* aqueous [Hg(SO₄)(H₂O)₅] complex, octahedral, singlet, ligand bound by 1 sulfuryl O; ligand, in any protonation state: sulfate: B3LYP-D4/C-PCM with no outer waters bond length from Hg to the ligand's sulfuryl O 2.295 Å, shortest mercury–water bond length 2.389 angstrom, longest Hg–OH2 bond length 2.456 angstrom